HSE gives a carbon–antimony defect pair (Cᵢ–Sb(Si)) in diamond cubic silicon (charge +2, spin 1/2, about Cs symmetry, nucleus: Si with 1 C at 1.85 Å and 3 Si at 2.34 to 2.43 Å, 1.85 Å from the atom with the most spin) (remark: the isotropic part lacks core polarization) a ²⁹Si Fermi contact term of 31.3 MHz and an anisotropic HF interaction constant b for ²⁹Si (defined by A∥ = a + 2b) of -0.95 MHz.

RPBE//rev-vdW-DF2 gives SiIN(CH₃)₂(ads) → SiN(CH₃)₂(ads) + I(ads) on HfSi(210) (Si termination, b < c < a setting) (remark: no saddle was found on the path) an E_max(proposed path) − E(adsorbed reactant) of 0.13 eV.

rev-vdW-DF2 gives SiCl₃I* on the Si-terminated hexagonal MoSi₂(101̄1) surface a length of the Cl–Si bond in the adsorbed state of 2.04 Å and a length of the Si–I bond in the adsorbed state of 2.44 Å.

r²SCAN+rVV10//rev-vdW-DF2 gives the reaction CH2CH(O)CHC* + O* → CHCH(O)CHC* + OH* on Ir(111) (remark: the same calculation in rev-vdW-DF2 missed its lab check; a much lower path may exist) an energy barrier measured from the isolated adsorbed reactants of 1.66 eV.

ωB97M-V//ωB97X-D3(BJ) gives the gas-phase dissociative electron attachment e⁻ + Hf(tBu)(OMe)3 → Hf(OMe)3⁻ + tBu (remark: not checked against measurements) a 0 K thermochemical threshold energy of 2.61 eV.

PBE0-D3(BJ) predicts that gaseous BiMe2 has a coordination bond length Bi-C, central atom to ligand of 2.253 Å, an intrinsic atomic orbital (IAO) charge of the central Bi atom of 0.46 e and a net Bader charge on the Bi center of 0.62 e.

r²SCAN ΔSCF on r²SCAN+rVV10 geometries predicts that a B atom (in B2H5; bonded to 3 H and B, and to 3 Co of the surface; one of 2 alike) of reacted B2H6 (split into B2H5 (on Co) and H (on Co)) on uncovered (0001) face of cobalt (θ = 1.19 nm⁻²) (remark: its lab check passed, but had no case like this; other products may be lower) has a B 1s core-electron binding energy (CEBE) from E_F on a scale anchored to one measured line of 188.58 eV.

RPBE on rescaled r²SCAN geometries predicts that the bound P–vacancy pair, with the vacancy on the Sc site, in Al₃Sc (scandium trialuminide) (#221) (P with 8 Al and 1 Sc neighbors, incl. vacancy formation, μ_P from PH₃ with H₂ released, μ_Sc from pure Sc) (remark: not checked against measurements) has a heat of solution without zero-point correction of 2.76 eV and an E_sol incl. r2SCAN ZPE of 2.58 eV.